First-principles data

| crystal | space group | case | theory | remark | result |
|---|---|---|---|---|---|
| Hf5VSb2 | I4/mcm | Sb-121 Mossbauer data | r2SCAN | - | Sb Mössbauer isomer shift with respect to InSb 2.10 mm/s; antimony nuclear quadrupole coupling e²Qq -6.54 mm/s; EFG tensor eigenvalue V_zz for Sb 14.9 ×10²¹ V/m²; quadrupole asymmetry parameter for antimony 0.81 |
| HfZr2C3 | C2/m | - | r2SCAN | - | avg. Bader charge (Hf) 2.05 e; avg. Bader charge (Zr) 2.01 e; avg. Bader charge (C) -2.02 e |
| Mg4ZnO4(OH)2 | P-3m1 | - | r²SCAN+rVV10 | - | Zn 3d PDOS per atom integrated over occupied states 9.9; mean energy of the filled zinc 3d states measured from the valence band edge -4.23 eV; O 2p PDOS per atom integrated over occupied states 5.4; mean energy of the filled oxygen 2p states measured from the valence band edge -2.53 eV; H 1s PDOS per atom integrated over occupied states 0.3; mean energy of the filled hydrogen 1s states measured from the valence band edge -6.61 eV |
| YNbB3 | P21/m | - | r2SCAN | metallic, and in good metals electrons carry most of the heat | B/G ratio 1.20; longitudinal wave velocity 8.13 km/s; v_t 5.11 km/s; average speed of sound 5.63 km/s; Debye temperature (Θ_D) 728 K; minimum lattice thermal conductivity 1.9 W/(m·K) |